Sr2Ni(BO3)2 [C2/m, monoclinic]; r2SCAN+U; Ni 3d electron count per atom (filled states): 8.2; occupied Ni 3d band center relative to the valence band maximum: -2.50 eV; B 2p electron count per atom (filled states): 1.0; occupied B 2p band center relative to the valence band maximum: -4.33 eV; O 2p electron count per atom (filled states): 5.1; occupied O 2p band center relative to the valence band maximum: -2.61 eV
La3Pt4Zn4 [Immm, orthorhombic]; r2SCAN; Zn 3d electron count per atom (filled states): 10; normalized first moment of the occupied Zn 3d projected density of states about EF: -7.32 eV
C12H24Al2F12N24Zn3 [R-3, rhombohedral]; r2SCAN+rVV10; N 2p electron count per atom (filled states): 3.8; occupied N 2p band center relative to the valence band maximum: -5.37 eV; H 1s electron count per atom (filled states): 0.5; occupied H 1s band center relative to the valence band maximum: -7.91 eV; F 2p electron count per atom (filled states): 5.7; occupied F 2p band center relative to the valence band maximum: -3.63 eV
YInGe2 [P4/mmm, tetragonal]; r2SCAN; Y 4d electron count per atom (filled states): 2.3; normalized first moment of the occupied Y 4d projected density of states about EF: -3.10 eV; In 5s electron count per atom (filled states): 1.1; normalized first moment of the occupied In 5s projected density of states about EF: -5.68 eV; In 5p electron count per atom (filled states): 1.8; normalized first moment of the occupied In 5p projected density of states about EF: -4.21 eV
BaAu2Sn4 [P4_2/mnm, tetragonal]; r2SCAN; Ba 5p electron count per atom (filled states): 6.0; normalized first moment of the occupied Ba 5p projected density of states about EF: -13.98 eV; Au 5d electron count per atom (filled states): 9.7; normalized first moment of the occupied Au 5d projected density of states about EF: -4.91 eV; Sn 5s electron count per atom (filled states): 1.7; normalized first moment of the occupied Sn 5s projected density of states about EF: -6.86 eV
Gd2Be2GeSi [P-6m2, hexagonal]; r2SCAN; Ge 4p electron count per atom (filled states): 2.9; normalized first moment of the occupied Ge 4p projected density of states about EF: -2.78 eV; Si 3p electron count per atom (filled states): 2.9; normalized first moment of the occupied Si 3p projected density of states about EF: -2.75 eV
Sc5Ni2Ga5 [C2/m]; r2SCAN; Sc 3d electron count per atom (filled states): 1.8; normalized first moment of the occupied Sc 3d projected density of states about EF: -1.68 eV; Ni 3d electron count per atom (filled states): 8.8; normalized first moment of the occupied Ni 3d projected density of states about EF: -2.04 eV; Ga 4s electron count per atom (filled states): 1.2; normalized first moment of the occupied Ga 4s projected density of states about EF: -6.63 eV
ScMgNiGa [F-43m]; r2SCAN; Ga 4p electron count per atom (filled states): 3.0; normalized first moment of the occupied Ga 4p projected density of states about EF: -2.62 eV
ScPd2Al3 [P6/mmm]; r2SCAN; Sc 3d electron count per atom (filled states): 1.7; normalized first moment of the occupied Sc 3d projected density of states about EF: -1.74 eV; Pd 4d electron count per atom (filled states): 9.3; normalized first moment of the occupied Pd 4d projected density of states about EF: -3.97 eV; Al 3p electron count per atom (filled states): 2.4; normalized first moment of the occupied Al 3p projected density of states about EF: -3.56 eV
FeSO3·3H2O [P2_1/c, monoclinic]; r2SCAN+U+rVV10; O 2p electron count per atom (filled states): 5.0; occupied O 2p band center relative to the valence band maximum: -5.26 eV
LaCoRhGe2 [I-4m2, tetragonal]; r2SCAN; Rh 4d electron count per atom (filled states): 8.4; normalized first moment of the occupied Rh 4d projected density of states about EF: -2.86 eV; Ge 4s electron count per atom (filled states): 1.4; normalized first moment of the occupied Ge 4s projected density of states about EF: -9.15 eV; Ge 4p electron count per atom (filled states): 2.9; normalized first moment of the occupied Ge 4p projected density of states about EF: -3.28 eV
Y8Sn3Te4S [R-3m, rhombohedral]; r2SCAN+rVV10; Te 5s electron count per atom (filled states): 1.6; normalized first moment of the occupied Te 5s projected density of states about EF: -12.50 eV; Te 5p electron count per atom (filled states): 4.6; normalized first moment of the occupied Te 5p projected density of states about EF: -4.15 eV; S 3p electron count per atom (filled states): 4.8; normalized first moment of the occupied S 3p projected density of states about EF: -4.98 eV
KAg2ReBr8 [P-1, triclinic]; r2SCAN+rVV10; K 3p electron count per atom (filled states): 6.0; occupied K 3p band center relative to the valence band maximum: -12.94 eV; Ag 4d electron count per atom (filled states): 9.8; occupied Ag 4d band center relative to the valence band maximum: -2.78 eV; Re 5d electron count per atom (filled states): 5.2; occupied Re 5d band center relative to the valence band maximum: -2.97 eV
VWP2 [Pmc2_1, orthorhombic]; r2SCAN; V 3d electron count per atom (filled states): 4.0; normalized first moment of the occupied V 3d projected density of states about EF: -2.37 eV; W 5d electron count per atom (filled states): 5.2; normalized first moment of the occupied W 5d projected density of states about EF: -3.46 eV; P 3p electron count per atom (filled states): 3.6; normalized first moment of the occupied P 3p projected density of states about EF: -4.68 eV
ScZr4Zn [C2/c, monoclinic]; r2SCAN; Sc 3d electron count per atom (filled states): 1.9; normalized first moment of the occupied Sc 3d projected density of states about EF: -1.20 eV; Zr 4d electron count per atom (filled states): 3.2; normalized first moment of the occupied Zr 4d projected density of states about EF: -1.21 eV; Zn 3d electron count per atom (filled states): 9.9; normalized first moment of the occupied Zn 3d projected density of states about EF: -7.20 eV
Y4GeBi2 [I-42d, tetragonal]; r2SCAN+rVV10; Bi 6s electron count per atom (filled states): 1.6; normalized first moment of the occupied Bi 6s projected density of states about EF: -11.44 eV; Bi 6p electron count per atom (filled states): 3.8; normalized first moment of the occupied Bi 6p projected density of states about EF: -2.99 eV
CeNdN2 [R-3m, rhombohedral]; r2SCAN; Ce 5d electron count per atom (filled states): 1.6; normalized first moment of the occupied Ce 5d projected density of states about EF: -2.90 eV; Ce 4f electron count per atom (filled states): 1.0; normalized first moment of the occupied Ce 4f projected density of states about EF: -1.12 eV; Nd 5d electron count per atom (filled states): 1.6; normalized first moment of the occupied Nd 5d projected density of states about EF: -2.64 eV
Rh2AuGe4 [R-3m, rhombohedral]; r2SCAN; Ge 4p electron count per atom (filled states): 2.6; normalized first moment of the occupied Ge 4p projected density of states about EF: -3.85 eV
Ag2ZnMnO4 [P2/m, monoclinic]; r2SCAN+U; O 2p electron count per atom (filled states): 5.1; occupied O 2p band center relative to the valence band maximum: -3.90 eV
BaCu2Sb3 [I4/mmm, tetragonal]; r2SCAN+rVV10; Ba 5p electron count per atom (filled states): 6.0; normalized first moment of the occupied Ba 5p projected density of states about EF: -13.79 eV; Cu 3d electron count per atom (filled states): 9.8; normalized first moment of the occupied Cu 3d projected density of states about EF: -3.17 eV; Sb 5s electron count per atom (filled states): 1.8; normalized first moment of the occupied Sb 5s projected density of states about EF: -9.64 eV
SrVAsO6 [P-31c]; r2SCAN; O 2p electron count per atom (filled states): 4.9; occupied O 2p band center relative to the valence band maximum: -2.03 eV
MgCdTeSe [Cc, monoclinic]; r2SCAN+rVV10; Se 4p electron count per atom (filled states): 5.3; occupied Se 4p band center relative to the valence band maximum: -2.07 eV
Y2Sc3S4 [P-3m1, trigonal]; r2SCAN; Y 4d electron count per atom (filled states): 2.3; Sc 3d electron count per atom (filled states): 1.9; normalized first moment of the occupied Sc 3d projected density of states about EF: -2.28 eV; S 3p electron count per atom (filled states): 4.7; normalized first moment of the occupied S 3p projected density of states about EF: -5.48 eV
CoS2O6F2 [P-3, trigonal]; r2SCAN+U+rVV10; Co 3d electron count per atom (filled states): 7.2; occupied Co 3d band center relative to the valence band maximum: -2.20 eV; S 3p electron count per atom (filled states): 1.3; occupied S 3p band center relative to the valence band maximum: -7.06 eV; O 2p electron count per atom (filled states): 4.9; occupied O 2p band center relative to the valence band maximum: -3.73 eV